Relaxed structures from a DFT study of the step O-SiMe3* + SiCl4 → O-SiCl3* + SiMe3Cl (earlier: SiMe3(NMe2) binds at O-H and loses NMe2 as HNMe2) on α-cristobalite SiO2(101) with 4.9 single silanols per nm²

They can include metastable forms, forms that only their symmetry keeps from distorting, and reference structures, such as a clean host or a free molecule. Many lattices were held, and may come from another functional. Learned potentials proposed many of the starting structures, and made any amorphous part.

A slab (3 C, 24 H, 64 O and 33 Si atoms), relaxed in HSE06-D3(BJ) with the first 40 atoms held:
124
Lattice="12.8567 0 0 -2.0524 12.6918 0 0 0 21" pbc="T T F"
H 7.08 2.814 4.75
H 3.353 5.987 4.75
H -0.375 9.16 4.75
H 8.755 12.333 4.75
H 1.73 0.184 5.224
H 10.859 3.357 5.224
H 7.132 6.53 5.224
H 3.405 9.703 5.224
O 5.86 1.102 6.082
Si 6.589 2.542 6.105
O 2.133 4.275 6.082
Si 2.862 5.715 6.105
O 11.262 7.448 6.082
Si -0.866 8.888 6.105
O 7.535 10.621 6.082
Si 8.264 12.061 6.105
O 9.266 0.518 6.524
O 5.539 3.691 6.524
O 1.812 6.864 6.524
O 10.942 10.037 6.524
Si 2.254 0.294 6.593
O 0 2.816 6.648
Si 11.383 3.467 6.593
O 9.129 5.989 6.648
Si 7.656 6.64 6.593
O 5.402 9.162 6.648
Si 3.929 9.813 6.593
O 1.675 12.335 6.648
O 2.383 1.84 7.04
O 11.512 5.013 7.04
O 7.785 8.186 7.04
O 4.058 11.358 7.04
Si 5.232 0.017 7.095
Si 1.505 3.19 7.095
Si 10.634 6.363 7.095
Si 6.907 9.536 7.095
O 7.806 2.577 7.164
O 4.078 5.75 7.164
O 0.351 8.923 7.164
O 9.48 12.096 7.164
Si 9.106 1.72 7.599
O 10.406 2.673 7.606
Si 5.377 4.895 7.598
O 6.679 5.845 7.606
Si 1.648 8.066 7.598
O 2.95 9.018 7.607
Si 10.774 11.238 7.594
O -0.778 12.187 7.608
O 5.252 0.609 8.594
O 1.528 3.81 8.581
O 10.674 6.999 8.569
O 6.932 10.167 8.574
O 8.92 1.16 9.098
O 5.183 4.342 9.1
O 1.449 7.487 9.089
O 10.529 10.657 9.074
O 0.149 2.11 10.02
Si 0.901 3.538 10.034
O 9.271 5.296 9.975
Si 10.028 6.722 10.009
O 5.513 8.485 9.987
Si 6.294 9.9 10.022
Si 4.635 0.368 10.062
O 1.766 11.668 10.067
O 3.646 1.59 10.417
O -0.128 4.723 10.404
O 8.989 7.899 10.36
O 5.277 11.089 10.397
Si 9.414 1.348 10.626
Si 5.685 4.54 10.623
Si 1.938 7.685 10.616
Si 11.055 10.814 10.59
O -0.335 10.171 10.707
O 10.89 0.744 10.831
O 7.161 3.937 10.818
O 3.416 7.087 10.818
O 9.516 2.903 11.04
O 5.783 6.093 11.04
O 2.032 9.236 11.028
O -1.673 12.364 11.012
Si 12.435 1.065 11.123
O 2.077 3.569 11.138
Si 8.7 4.286 11.107
O 11.198 6.747 11.119
Si 4.947 7.467 11.112
O 7.469 9.897 11.126
Si 1.166 10.594 11.116
O 5.809 0.368 11.167
Si 3.406 2.741 11.522
Si -0.353 5.884 11.505
Si 8.773 9.027 11.498
Si 5.089 12.221 11.54
O 8.387 0.554 11.575
O 4.671 3.738 11.586
O 0.921 6.872 11.572
O 10.046 10.017 11.569
O -0.226 1.703 12.608
O 8.876 4.994 12.567
O 5.096 8.167 12.578
O 1.233 11.216 12.589
O 8.46 8.307 12.92
H 0.671 1.666 12.957
O 3.07 2.098 12.976
H 9.751 4.912 12.961
O -0.703 5.228 12.951
H 8.712 7.383 13.003
H 5.978 8.143 12.965
H 4.84 10.584 13.019
O 4.923 11.541 12.997
H -0.295 4.386 13.165
H 3.661 1.421 13.313
H 1.194 8.336 13.897
H -1.343 10.033 13.931
H 2.784 9.05 14.176
Si 1.006 10.789 14.177
H -1.274 11.759 14.289
C 1.731 9.1 14.465
C -0.822 10.791 14.522
H 2.908 12.231 14.804
H 3.414 0.353 15.16
C 1.89 12.086 15.178
H 1.661 8.833 15.524
H -1.017 10.579 15.577
H 1.961 11.788 16.228

A slab (3 Cl, 15 H, 64 O and 33 Si atoms), relaxed in r2SCAN+rVV10 with the first 40 atoms held:
115
Lattice="12.8567 0 0 -2.0524 12.6918 0 0 0 20" pbc="T T F"
H 7.08 2.814 4.75
H 3.353 5.987 4.75
H -0.375 9.16 4.75
H 8.755 12.333 4.75
H 1.73 0.184 5.224
H 10.859 3.357 5.224
H 7.132 6.53 5.224
H 3.405 9.703 5.224
O 5.86 1.102 6.082
Si 6.589 2.542 6.105
O 2.133 4.275 6.082
Si 2.862 5.715 6.105
O 11.262 7.448 6.082
Si -0.866 8.888 6.105
O 7.535 10.621 6.082
Si 8.264 12.061 6.105
O 9.266 0.518 6.524
O 5.539 3.691 6.524
O 1.812 6.864 6.524
O 10.942 10.037 6.524
Si 2.254 0.294 6.593
O 0 2.816 6.648
Si 11.383 3.467 6.593
O 9.129 5.989 6.648
Si 7.656 6.64 6.593
O 5.402 9.162 6.648
Si 3.929 9.813 6.593
O 1.675 12.335 6.648
O 2.383 1.84 7.04
O 11.512 5.013 7.04
O 7.785 8.186 7.04
O 4.058 11.358 7.04
Si 5.232 0.017 7.095
Si 1.505 3.19 7.095
Si 10.634 6.363 7.095
Si 6.907 9.536 7.095
O 7.806 2.577 7.164
O 4.078 5.75 7.164
O 0.351 8.923 7.164
O 9.48 12.096 7.164
Si 9.108 1.719 7.605
O 10.41 2.676 7.616
Si 5.378 4.894 7.606
O 6.682 5.848 7.617
Si 1.646 8.063 7.599
O 2.953 9.016 7.62
Si 10.777 11.239 7.598
O -0.771 12.189 7.618
O 5.257 0.636 8.59
O 1.542 3.832 8.572
O 10.668 7.011 8.57
O 6.946 10.148 8.587
O 8.929 1.152 9.107
O 5.186 4.345 9.116
O 1.404 7.475 9.085
O 10.546 10.665 9.087
O 0.137 2.112 9.97
Si 0.889 3.545 10.013
O 9.245 5.312 9.967
Si 10.014 6.739 10.015
O 5.489 8.5 10.026
Si 6.31 9.901 10.047
O 1.806 11.646 10.028
Si 4.643 0.377 10.06
O 3.615 1.57 10.427
O -0.154 4.725 10.365
O 8.984 7.926 10.371
O 5.303 11.117 10.377
Si 9.429 1.351 10.638
Si 5.683 4.529 10.649
Si 1.923 7.63 10.607
Si 11.071 10.839 10.606
O 3.398 6.993 10.748
O -0.314 10.179 10.737
O 10.906 0.734 10.853
O 7.162 3.924 10.853
O 9.545 2.916 11.029
O 2.056 9.19 11.022
O -1.622 12.394 11.016
Si 12.456 1.086 11.113
O 2.056 3.574 11.132
Si 8.708 4.293 11.114
O 5.773 6.084 11.095
O 11.184 6.745 11.131
Si 4.907 7.448 11.104
Si 1.213 10.561 11.062
O 5.809 0.383 11.176
O 7.466 9.888 11.173
Si 3.377 2.733 11.532
Si -0.377 5.856 11.505
Si 8.8 9.041 11.541
Si 5.094 12.228 11.543
O 8.39 0.573 11.594
O 4.657 3.719 11.602
O 0.911 6.836 11.59
O 10.05 10.07 11.584
O 5.011 8.224 12.537
O 1.353 11.225 12.542
O -0.187 1.783 12.573
O 8.889 5.005 12.571
H 0.702 1.706 12.949
H 9.789 5.012 12.928
O -0.732 5.144 12.926
O 2.997 2.111 12.985
H 8.541 7.381 13.004
O 8.664 8.337 12.988
H 5.067 10.57 13.028
O 4.883 11.515 12.978
H -0.407 4.245 13.06
H 4.818 7.735 13.34
H 3.624 1.547 13.452
Si 1.143 11.001 14.112
Cl -0.827 11.1 14.55
Cl 1.883 9.206 14.685
Cl 2.128 12.478 15.098

A slab (3 Cl, 15 H, 64 O and 33 Si atoms), relaxed in rev-vdW-DF2 with the first 40 atoms held:
115
Lattice="12.8567 0 0 -2.0524 12.6918 0 0 0 20" pbc="T T F"
H 7.08 2.814 4.75
H 3.353 5.987 4.75
H -0.375 9.16 4.75
H 8.755 12.333 4.75
H 1.73 0.184 5.224
H 10.859 3.357 5.224
H 7.132 6.53 5.224
H 3.405 9.703 5.224
O 5.86 1.102 6.082
Si 6.589 2.542 6.105
O 2.133 4.275 6.082
Si 2.862 5.715 6.105
O 11.262 7.448 6.082
Si -0.866 8.888 6.105
O 7.535 10.621 6.082
Si 8.264 12.061 6.105
O 9.266 0.518 6.524
O 5.539 3.691 6.524
O 1.812 6.864 6.524
O 10.942 10.037 6.524
Si 2.254 0.294 6.593
O 0 2.816 6.648
Si 11.383 3.467 6.593
O 9.129 5.989 6.648
Si 7.656 6.64 6.593
O 5.402 9.162 6.648
Si 3.929 9.813 6.593
O 1.675 12.335 6.648
O 2.383 1.84 7.04
O 11.512 5.013 7.04
O 7.785 8.186 7.04
O 4.058 11.358 7.04
Si 5.232 0.017 7.095
Si 1.505 3.19 7.095
Si 10.634 6.363 7.095
Si 6.907 9.536 7.095
O 7.806 2.577 7.164
O 4.078 5.75 7.164
O 0.351 8.923 7.164
O 9.48 12.096 7.164
Si 9.109 1.715 7.627
O 10.419 2.676 7.647
Si 5.379 4.889 7.627
O 6.691 5.849 7.649
Si 1.647 8.058 7.621
Si 10.778 11.234 7.619
O -0.762 12.189 7.65
O 2.962 9.016 7.652
O 5.257 0.645 8.603
O 1.546 3.843 8.582
O 10.671 7.022 8.581
O 6.952 10.158 8.598
O 8.916 1.135 9.136
O 5.174 4.326 9.144
O 1.39 7.458 9.113
O 10.529 10.649 9.115
O 0.14 2.096 9.987
Si 0.879 3.55 10.029
O 9.248 5.298 9.984
Si 10.006 6.744 10.032
O 5.486 8.489 10.04
O 1.804 11.629 10.046
Si 4.633 0.38 10.081
Si 6.302 9.907 10.064
O 3.58 1.57 10.446
O -0.191 4.726 10.372
O 8.951 7.928 10.385
O 5.272 11.124 10.387
Si 1.932 7.603 10.643
Si 11.078 10.814 10.641
Si 9.439 1.328 10.674
Si 5.695 4.505 10.684
O 3.411 6.939 10.768
O -0.307 10.12 10.756
O 10.918 0.677 10.879
O 7.176 3.868 10.878
O 9.594 2.901 11.073
O 5.818 6.069 11.136
Si 4.92 7.429 11.137
O 2.096 9.171 11.07
Si 1.221 10.538 11.098
O -1.577 12.376 11.06
O 5.794 0.406 11.221
Si 12.471 1.066 11.15
O 2.044 3.607 11.167
Si 8.725 4.274 11.15
O 11.175 6.776 11.169
O 7.452 9.914 11.215
Si -0.396 5.85 11.541
Si 3.357 2.734 11.572
O 0.917 6.815 11.647
Si 8.781 9.034 11.584
O 10.052 10.057 11.642
Si 5.078 12.223 11.584
O 8.392 0.564 11.653
O 4.662 3.706 11.661
O -0.184 1.779 12.619
O 8.894 5 12.617
O 5.01 8.217 12.58
O 1.342 11.221 12.585
H 0.719 1.715 12.994
O 2.947 2.108 13.031
H 9.804 4.991 12.981
O -0.779 5.118 12.961
H 8.553 7.339 13.038
O 8.621 8.312 13.034
O 4.853 11.49 13.022
H -0.462 4.202 13.081
H 5.039 10.533 13.06
H 4.877 7.703 13.393
H 3.575 1.54 13.516
Si 1.148 10.992 14.171
Cl -0.83 11.077 14.639
Cl 1.913 9.194 14.753
Cl 2.14 12.496 15.143

A slab (3 Cl, 15 H, 64 O and 33 Si atoms), relaxed in PBEsol with the first 40 atoms held:
115
Lattice="12.8567 0 0 -2.0524 12.6918 0 0 0 20" pbc="T T F"
H 7.08 2.814 4.75
H 3.353 5.987 4.75
H -0.375 9.16 4.75
H 8.755 12.333 4.75
H 1.73 0.184 5.224
H 10.859 3.357 5.224
H 7.132 6.53 5.224
H 3.405 9.703 5.224
O 5.86 1.102 6.082
Si 6.589 2.542 6.105
O 2.133 4.275 6.082
Si 2.862 5.715 6.105
O 11.262 7.448 6.082
Si -0.866 8.888 6.105
O 7.535 10.621 6.082
Si 8.264 12.061 6.105
O 9.266 0.518 6.524
O 5.539 3.691 6.524
O 1.812 6.864 6.524
O 10.942 10.037 6.524
Si 2.254 0.294 6.593
O 0 2.816 6.648
Si 11.383 3.467 6.593
O 9.129 5.989 6.648
Si 7.656 6.64 6.593
O 5.402 9.162 6.648
Si 3.929 9.813 6.593
O 1.675 12.335 6.648
O 2.383 1.84 7.04
O 11.512 5.013 7.04
O 7.785 8.186 7.04
O 4.058 11.358 7.04
Si 5.232 0.017 7.095
Si 1.505 3.19 7.095
Si 10.634 6.363 7.095
Si 6.907 9.536 7.095
O 7.806 2.577 7.164
O 4.078 5.75 7.164
O 0.351 8.923 7.164
O 9.48 12.096 7.164
Si 9.111 1.718 7.622
O 10.417 2.678 7.635
Si 5.381 4.893 7.625
O 6.689 5.849 7.636
Si 1.647 8.061 7.617
O 2.96 9.017 7.639
Si 10.78 11.238 7.615
O -0.763 12.189 7.637
O 5.233 0.61 8.615
O 1.548 3.848 8.572
O 10.678 7.012 8.578
O 6.95 10.14 8.601
O 8.938 1.165 9.141
O 1.393 7.486 9.116
O 10.54 10.684 9.121
O 5.197 4.36 9.155
O 0.154 2.091 9.964
Si 0.878 3.548 10.01
O 9.207 5.321 9.969
Si 9.997 6.745 10.019
O 5.43 8.517 10.036
Si 4.636 0.373 10.106
Si 6.291 9.904 10.062
O 1.787 11.64 10.133
O -0.203 4.712 10.342
O 8.969 7.949 10.351
O 5.299 11.148 10.373
O 3.607 1.58 10.468
Si 9.426 1.377 10.686
Si 5.669 4.554 10.707
Si 1.892 7.619 10.658
Si 11.043 10.849 10.66
O 3.376 6.986 10.805
O -0.346 10.171 10.812
O 10.91 0.77 10.936
O 7.149 3.95 10.962
O 9.54 2.946 11.088
O 2.043 3.624 11.135
O 2.022 9.173 11.125
O -1.634 12.402 11.104
O 5.812 0.404 11.222
Si 12.471 1.12 11.167
Si 8.707 4.333 11.171
O 5.765 6.114 11.165
O 11.157 6.753 11.159
Si 4.882 7.477 11.156
O 7.429 9.879 11.218
Si 1.18 10.554 11.172
Si -0.419 5.821 11.516
Si 3.346 2.755 11.566
O 0.882 6.793 11.632
Si 8.77 9.021 11.568
O 10.01 10.075 11.636
Si 5.099 12.23 11.578
O 8.391 0.589 11.65
O 4.636 3.739 11.664
O -0.125 1.884 12.598
O 8.964 5.083 12.61
O 4.991 8.279 12.584
O 1.3 11.2 12.67
H 0.812 1.875 12.905
H 9.9 5.048 12.915
O -0.816 5.06 12.914
O 2.88 2.154 13.015
H -0.527 4.125 12.986
H 8.662 7.28 12.966
O 8.61 8.257 12.992
H 5.009 10.509 13
O 4.904 11.481 13.006
H 5.104 7.756 13.392
H 3.459 1.55 13.525
Si 1.249 11.075 14.272
Cl 2.219 9.425 14.935
Cl -0.669 11.036 14.915
Cl 4.223 0.036 15.048

A slab (3 Cl, 15 H, 64 O and 33 Si atoms), relaxed in HSE06-D3(BJ) with the first 40 atoms held:
115
Lattice="12.8567 0 0 -2.0524 12.6918 0 0 0 20" pbc="T T F"
H 7.08 2.814 4.75
H 3.353 5.987 4.75
H -0.375 9.16 4.75
H 8.755 12.333 4.75
H 1.73 0.184 5.224
H 10.859 3.357 5.224
H 7.132 6.53 5.224
H 3.405 9.703 5.224
O 5.86 1.102 6.082
Si 6.589 2.542 6.105
O 2.133 4.275 6.082
Si 2.862 5.715 6.105
O 11.262 7.448 6.082
Si -0.866 8.888 6.105
O 7.535 10.621 6.082
Si 8.264 12.061 6.105
O 9.266 0.518 6.524
O 5.539 3.691 6.524
O 1.812 6.864 6.524
O 10.942 10.037 6.524
Si 2.254 0.294 6.593
O 0 2.816 6.648
Si 11.383 3.467 6.593
O 9.129 5.989 6.648
Si 7.656 6.64 6.593
O 5.402 9.162 6.648
Si 3.929 9.813 6.593
O 1.675 12.335 6.648
O 2.383 1.84 7.04
O 11.512 5.013 7.04
O 7.785 8.186 7.04
O 4.058 11.358 7.04
Si 5.232 0.017 7.095
Si 1.505 3.19 7.095
Si 10.634 6.363 7.095
Si 6.907 9.536 7.095
O 7.806 2.577 7.164
O 4.078 5.75 7.164
O 0.351 8.923 7.164
O 9.48 12.096 7.164
Si 9.105 1.72 7.599
O 10.406 2.672 7.604
Si 5.376 4.895 7.598
O 6.678 5.845 7.605
Si 1.646 8.064 7.592
O 2.948 9.016 7.608
Si 10.776 11.24 7.591
O -0.775 12.188 7.606
O 5.258 0.622 8.591
O 1.542 3.818 8.574
O 10.667 6.995 8.573
O 6.946 10.138 8.586
O 8.915 1.157 9.096
O 5.175 4.346 9.101
O 1.418 7.472 9.072
O 10.554 10.67 9.078
O 0.156 2.108 9.988
Si 0.916 3.531 10.023
O 9.278 5.294 9.987
Si 10.044 6.717 10.027
O 5.521 8.481 10.029
O 1.823 11.641 10.041
Si 4.666 0.362 10.064
Si 6.335 9.88 10.05
O -0.115 4.708 10.397
O 9.018 7.895 10.408
O 5.331 11.084 10.408
O 3.651 1.55 10.452
Si 9.424 1.344 10.619
Si 5.685 4.523 10.624
Si 1.937 7.634 10.589
Si 11.078 10.843 10.591
O 3.412 7.01 10.73
O -0.306 10.199 10.715
O 10.903 0.738 10.798
O 7.164 3.922 10.793
O 9.525 2.899 11.034
O 2.052 9.189 11.001
O -1.64 12.392 11.014
Si 12.441 1.08 11.103
O 2.091 3.545 11.126
Si 8.698 4.277 11.105
O 5.768 6.07 11.077
O 11.222 6.718 11.127
Si 4.92 7.438 11.097
Si 1.217 10.556 11.057
O 5.839 0.354 11.166
O 7.499 9.859 11.161
Si 3.41 2.719 11.542
Si -0.336 5.85 11.518
Si 8.833 9.031 11.549
O 8.412 0.548 11.582
O 4.683 3.708 11.589
O 0.939 6.842 11.576
O 10.076 10.06 11.569
Si 5.117 12.209 11.55
O 5.027 8.19 12.538
O 1.346 11.185 12.549
O -0.247 1.758 12.574
O 8.827 4.972 12.571
H 0.605 1.63 13.003
O 3.053 2.122 13.005
H 9.701 4.965 12.973
O -0.653 5.166 12.956
O 8.71 8.371 13.016
O 4.904 11.528 12.998
H -0.363 4.259 13.081
H 8.494 7.437 13.059
H 5.087 10.588 13.069
H 4.775 7.706 13.324
H 3.681 1.565 13.471
Si 1.116 10.966 14.113
Cl -0.85 11.094 14.544
Cl 1.815 9.163 14.699
Cl 2.117 12.424 15.105
